A pair made of a substitutional Ca impurity at the Hf site and a substitutional Nb impurity at the Hf site (Ca(Hf)–Nb(Hf)) in m-HfO2 (charge 0, spin 1/2, about C1 symmetry, nucleus: O with 2 Hf at 2.09 to 2.21 Å and 1 Ca at 2.27 Å, with the most spin) was studied in HSE06 (remark: this charge is never the stable one), where its a_iso(¹⁷O) equals -42.9 MHz, its uniaxial hyperfine constant b of the oxygen-17 nucleus (A∥ = a + 2b) equals -124 MHz, its eQV_zz/h at the ¹⁷O nucleus equals -15.1 MHz, its η_EFG equals 0.13, its integrated spin magnetization in the atom's Voronoi volume equals 0.843 electrons and its s-orbital spin population in the atom's PAW sphere equals 0.011 electrons.

Within DD-PBE0 on HSE06 geometries, a pair made of a substitutional Mg impurity at the Al site and a substitutional Mg impurity at the Al site (Mg(Al)–Mg(Al)) in alpha-Al2O3 in R-3c, rhombohedral (charge -1, spin 1/2, about C1 symmetry, nucleus: O with 3 Al at 1.84 to 1.92 Å and 1 Mg at 2.13 Å, 2.55 Å from the atom with the most spin) is found to have an a_iso(¹⁷O) of -8.73 MHz, a uniaxial hyperfine constant b of the oxygen-17 nucleus (A∥ = a + 2b) of -7.85 MHz, an eQV_zz/h at the ¹⁷O nucleus of 3.34 MHz and an integrated spin magnetization in the atom's Voronoi volume of 0.042 electrons.

A substitutional Te impurity at the O site (Te(O)) in baddeleyite (ZrO2) (charge +1, spin 1/2, on the O site with 3 Zr at a mean 2.09 Å, about C1 symmetry, nucleus: O with 3 Zr at 2.11 to 2.37 Å and 1 Te at 2.40 Å, 2.4 Å from the atom with the most spin) was studied in PBEsol on HSE06 geometries (remark: this charge is never the stable one), where its a_iso(¹⁷O) equals -45.8 MHz, its uniaxial hyperfine constant b of the oxygen-17 nucleus (A∥ = a + 2b) equals -22.6 MHz, its eQV_zz/h at the ¹⁷O nucleus equals 1.95 MHz and its integrated spin magnetization in the atom's Voronoi volume equals 0.148 electrons.